First-principles data

At the RPBE//r²SCAN+rVV10 level, the etch step (*O)2SiF(OH) + HCl(g) → (*O)2SiClF + H2O(g) (HCl replacing OH) on α-quartz SiO₂(0001) with a geminal silanol density of 9.7 nm⁻² (in-plane cell area of 1.44 nm²) (remark: r2SCAN+rVV10 missed its lab check on barriers) shows an activation barrier (from the adsorbed state) of 1.48 eV, a transition-state energy (relative to the separated reactants) of 1.47 eV, a reverse barrier (from the adsorbed products) of 0.95 eV and an overall barrier (largest rise from any state to a later one, desorption included) of 1.51 eV.
At the RPBE//r²SCAN+rVV10 level, the reaction GeH2* → Ge* + H2(g) (elimination from an adsorbed fragment; the group's H leaves with one of its own H atoms) bridging the two atoms of one dimer (Ge and Ge) on otherwise clean Ge(001)-2×1 (2.56 nm² cell) (remark: not checked against measurements; the surface rearranged as it relaxed) shows an activation barrier of 0.95 eV and a reverse barrier (from the adsorbed products) of 0.74 eV.